When Mn₃Te₂Se₄ in P3m1, No. 156 is calculated with r²SCAN+rVV10, the ΔE_f is -0.58 eV per atom.
We ran r²SCAN+rVV10 on NaBa₂Ta₃O₁₀ in I4̄m2, No. 119 and found that its ΔE_f is -3.19 eV per atom.
When KCdInSb₂ in I4̄m2, No. 119 is calculated with r²SCAN+rVV10, the ΔE_f is -0.34 eV per atom.
We ran r²SCAN+rVV10 on LiHo(CN2)2 in Pnnm and found that its ΔE_f is -0.91 eV per atom.
We ran r²SCANh on CaCdO₂ in R3̄m, No. 166 and found that its ΔE_f is -2.19 eV per atom.
We ran DFT-r2SCAN on Li₅SbS₄ in R3̄m, No. 166 and found that its ΔE_f is -1.18 eV per atom.
When Ba₂NBr in R3̄m, No. 166 is calculated with r²SCAN+rVV10, the ΔE_f is -1.50 eV per atom.
When ordered PbSe₀.₂₅S₀.₇₅ in R3̄m, No. 166 is calculated with r²SCAN+rVV10, the ΔE_f is -0.67 eV per atom.